Simulation summary

formula	space group	system	functional	remark	result
AlB7N8	Imm2	at 8 GPa	DFT-LDA	doubtful	harmonic average of the effective mass of holes over crystal directions 1.302 mₑ
rhombohedral Hf₂ZnMgO₆	R3	under biaxial strain of -2.4% in the (0001) plane	r²SCAN	-	volume 11.1 A^3/atom
MnCoP	Pnma	-	r2SCAN+rVV10	-	density of states N(E) averaged over approximately E_F ± 0.4 eV 0.316 states/eV per atom; degree of spin polarisation around E_F -26.97 %; maximum local spin moment 3.081 μB
tetragonal MnLaSi	P4/nmm	spin-restricted	DFT-LDA	doubtful: it includes the strain energy of another functional's geometry	energy referenced to the solution from a ferromagnetic initial guess -54.26 meV per Mn atom
tetragonal sodium lanthanum titanate	P4/mmm	-	GGA-PBE	-	second-order elastic constant C33 310.0 GPa; second-order elastic constant C44 81.02 GPa; Poisson's ratio (Voigt–Reuss–Hill average) 0.278; polycrystalline longitudinal sound velocity 7.813 km s⁻¹; shear sound speed (polycrystalline) 4.331 km s⁻¹; θ_D^el 628.8 K
GaB2Al3P6	P31m	-	PET-OMat-S (machine-learned potential)	-	second-order elastic constant C44 51.65 GPa; Poisson's ratio (Voigt–Reuss–Hill average) 0.235; theoretical Vickers hardness (H_v, empirical model) 9.362 GPa; polycrystalline longitudinal sound velocity 7.957 km s⁻¹; shear sound speed (polycrystalline) 4.682 km s⁻¹; θ_D^el 594.8 K
monoclinic SnSi₂Ge₃	Cc	under biaxial strain of +0.75% in the (001) plane	GGA-PBE	-	energy relative to the unstrained structure 1.193 meV atom⁻¹; mean in-plane stress (negative in compression) 1.126 GPa
trigonal In₆P₅As	P3m1	-	GFN1-xTB (tight binding)	-	second-order elastic constant C44 19.84 GPa; Poisson's ratio (Voigt–Reuss–Hill average) 0.344; theoretical Vickers hardness (H_v, empirical model) 3.420 GPa; polycrystalline longitudinal sound velocity 4.489 km s⁻¹; shear sound speed (polycrystalline) 2.187 km s⁻¹; θ_D^el 244.3 K
Ga2S2Te	I41md	-	GGA-PBEsol	-	volume 25.5 A^3/atom
InSc3N4	Cmmm	-	GGA-PBE	-	density 5.344 g/cm³; ⟨d_NN⟩ 2.253 Å; length of lattice vector a 6.416 Å; lattice constant b 9.163 Å; lattice constant c 3.232 Å; average In-site bond length (6 nearest neighbors) 2.330 Å
tetragonal Ni₇Co₂Fe₂Cu	P4̄m2	-	MACE-MPA-0 (machine-learned potential)	-	second-order elastic constant C44 131.5 GPa; Poisson's ratio (Voigt–Reuss–Hill average) 0.287; polycrystalline longitudinal sound velocity 6.085 km s⁻¹; shear sound speed (polycrystalline) 3.327 km s⁻¹; θ_D^el 493.7 K
rhombohedral lanthanum aluminate	R3̄c	under biaxial strain of -1% in the (0001) plane	GGA-PBEsol	-	energy relative to the unstrained structure 3.252 meV atom⁻¹; mean in-plane stress (negative in compression) -4.558 GPa
trigonal Nb₄BCO₂	P3̄m1	-	GGA-PBEsol	-	ΔE_f -1.25 eV/atom
As2TaNbO8	Pm	-	GGA-PBE	-	harmonic average of the effective mass of holes over crystal directions 2.020 mₑ
BaCaZr2O6	Fm-3m	-	GGA-PBEsol	doubtful	harmonic average of the effective mass of holes over crystal directions 1.239 mₑ
Na2VFeO4	C2	-	r²SCAN	-	magnetization M 0.86 μ_B/atom
trigonal Ba₃SiS	P3m1	at 2 gigapascals	GGA-PBEsol	-	theoretical electronic band gap 0.34 eV
InGa5N6	Cm	+0.5% biaxial strain in the (001) plane	GFN1-xTB (tight binding)	-	energy relative to the unstrained structure 0.349 meV atom⁻¹; mean in-plane stress (negative in compression) 0.803 GPa
orthorhombic WTaN₂	Pmm2	under biaxial strain of -1.5% in the (100) plane	PET-OMat-S (machine-learned potential)	-	energy relative to the unstrained structure 10.18 meV atom⁻¹; mean in-plane stress (negative in compression) -10.27 GPa
rutile CrO2	P42/mnm	+1% uniaxial strain along [001]	GGA-PBEsol	-	average lateral strain -0.325 %
orthorhombic GaIn₃P₃As	Pmm2	under biaxial strain of -1.2% in the (001) plane	GGA-PBEsol	-	length of lattice vector a 4.055 Å; lattice constant b 8.141 Å; lattice constant c 5.884 Å; density 4.976 g/cm³; ⟨d_NN⟩ 2.463 Å; minimum first-shell coordination distance d_min of In 2.531 Å
LiOsO3	R-3c	+3% biaxial strain in the (10-10) plane, other dimensions held	PET-MAD-S 1.6 (machine-learned potential)	-	energy relative to the unstrained structure 19.34 meV atom⁻¹; mean in-plane stress (negative in compression) 10.06 GPa
rhombohedral CdMgSSe	R3m	in the MgPbSSe lattice	GGA-PBEsol	-	theoretical E_g (direct) 0.770 eV
SiSb	P-6m2	-	GGA-PBE	-	density of states N(E) averaged over approximately E_F ± 0.2 eV 0.511 states/eV per atom; average v_F 12.46 10⁵ m/s
cubic FeRu₂Si	Fm3̄m	-	r²SCAN	-	ΔE_f -0.45 eV/atom
tetragonal SnPtBa₆O₂	P4/mmm	-	SevenNet-0 (machine-learned potential)	-	ΔE_f -1.37 eV/atom
trigonal SnPdAgAu	P3m1	-	SevenNet-l3i5 (machine-learned potential)	-	minimum optical phonon frequency ω_min at the Γ point (imaginary modes negative) 64.52 1/cm
trigonal Cr₄Mo₄CN₇	P3m1	under biaxial strain of +2.4% in the (0001) plane	GGA-PBE	doubtful	density of states N(E) averaged over approximately E_F ± 0.4 eV 0.626 states/eV per atom; energy relative to the unstrained structure 20.73 meV atom⁻¹; mean in-plane stress (negative in compression) 14.51 GPa
tetragonal Pb₂Zn	I4/mcm	-	DFT-LDA	-	volume 24.3 A^3/atom
orthorhombic MoW	Cmmm	-	GGA-PBE	-	density of states N(E) averaged over approximately E_F ± 0.2 eV 0.539 states/eV per atom; average v_F 7.543 10⁵ m/s
cubic Sn₇C	P4̄3m	-	PET-MAD-S 1.6 (machine-learned potential)	-	ΔE_f 0.39 eV/atom
HfTiI8	C2	-	DFT-LDA	doubtful	electron effective mass 3.64 mₑ